O6Sr2TaTi (I4/m) by PBE (remark: doubtful) -> near-Fermi-level density of states (DOS, window half-width ≈ 0.2 eV) 0.227 states/eV per atom
CeP (Fm-3m) by PBEsol (remark: doubtful) -> near-Fermi-level density of states (DOS, window half-width ≈ 0.2 eV) 2.088 states/eV per atom, spin polarisation near the Fermi level 43.27 %
Cr2N2VW (P4mm), on the lattice of NbWCr2N2 by PBE (remark: doubtful) -> near-Fermi-level density of states (DOS, window half-width ≈ 0.2 eV) 0.517 states/eV per atom
Ni2SeTe, two-dimensional crystal by optB88-vdW -> near-Fermi-level density of states (DOS, window half-width ≈ 0.2 eV) 1.034 states/eV per atom